DFT results

DFT (r2SCAN) gives an H atom (neighbours Ga at 1.69 Å (which has 3 O), Zn at 1.73 Å (2 O); nearest O at 2.72 and 2.74 Å) at an O vacancy holding one H (charge 0; as H on metal; the missing O was bonded to 1 Ga and 3 Zn; nearest metals Zn at 1.8 Å, Ga at 1.9 Å, Zn at 2.2 Å, Zn at 2.7 Å and Zn at 3.5 Å) in amorphous oxide with a metal composition of In:Ga:Zn = 1:3:6 (remark: not checked against measurements; a learned potential made the glass; it may ionize in a larger cell; this form is never the stable one in HSE06) an isotropic ¹H hyperfine coupling of 64.7 MHz, a principal ¹H hyperfine value (smallest in size) of 58.0 MHz, a principal ¹H hyperfine value (middle in size) of 58.6 MHz and a principal ¹H hyperfine value (largest in size) of 77.6 MHz.
transition-state theory on optB88-vdW//r²SCAN+rVV10 gives the reaction Hacac → acac* + H* (by O-H scission; Hacac = acetylacetone (enol)) on disordered RuO₂ on Ru(0001) with an OH density of 3.8 nm⁻² (ruthenium native-oxide model) (1.57 nm² cell, gas at 10 Pa) (remark: r2SCAN+rVV10 missed its lab check on sticking probabilities; a lower path may exist; its electronic state is in doubt; one patch of a glass that a learned potential made) a log10 of the rate constant of the reaction from the adsorbed state in s⁻¹ (250 °C) of 9.2.
r²SCAN+rVV10 predicts that the reaction Ge-O-H* + Hf(NMe2)4 → Ge-O-Hf(NMe2)3* + HNMe2 (next cycle's ligand exchange; following O-H* + GeCl4 → O-GeCl3* + HCl and then O-GeCl3* + H2O → O-GeCl2(OH)* + HCl and then O-GeCl2(OH)* + H2O → O-GeCl(OH)2* + HCl and then O-GeCl(OH)2* + H2O → O-Ge(OH)3* + HCl; the grafted Ge is bonded to one O of the surface) on α-cristobalite SiO₂(101) terminated by 4.9 non-geminal single silanol groups per nm² (1.63 nm² cell) (remark: this method missed its lab check on barriers; a barrierless path may exist; a lower path may exist) has an activation barrier (from the adsorbed state) of 0.26 eV, a transition-state energy (relative to the separated reactants) of -1.29 eV and a reverse barrier (from the adsorbed products) of 0.06 eV.
r²SCAN+rVV10 gives the reaction C5H9O2* → C4H9* + CO2 at a full inhibitor layer of pivalic acid (bound by tBuCOOH → C5H9O2* + ½ H2; 3.8 per nm²) on bare Ru(0001) (1.57 nm² cell) (remark: this method missed its lab check on layers' densities and losses; a higher saddle may lie on the way; other bonds change too) an activation barrier of 1.49 eV.
RPBE predicts that Mn segregated at the Σ9 (114)[11̄0] symmetric tilt grain boundary in bcc Mo (one solute atom per 0.84 nm²) (remark: the same calculation in r2SCAN missed its lab check) has a segregation energy from a substitutional site in bulk Mo (negative if bound) (most stable site) of -0.82 eV.
DFT (r2SCAN) gives a (2 1 1)-oriented surface of nickel monoaluminide (NiAl) (space group Pm3̄m) (16.3 Å slab, with a stepped cut in a cell of 4.95 × 8.09 Å, for the Al atom 2.10 Å below the outermost atom) a Bader charge of 1.65 e and a shortest Al-Ni distance of 2.441 Å.
scalar-relativistic MP2 predicts that an isolated pair of neutral Te and W atoms (lowest electronic state found, head-on collision, by centre-of-mass energy) (remark: not checked against measurements; lacks spin-orbit coupling, which matters here; less sure, as one determinant describes the pair poorly) has a distance of closest approach (at 1 eV) of 1.947 Å and a distance of closest approach (at 3 eV) of 1.878 Å.
B2GP-PLYP-D3(BJ)//ωB97X-D3(BJ) predicts that the gas-phase ion-pair formation e⁻ + MgEt(NH2) → Mg(NH2)⁻ + C2H5⁺ + e⁻ (remark: not checked against measurements) has a thermochemical threshold energy at 0 K of 9.48 eV.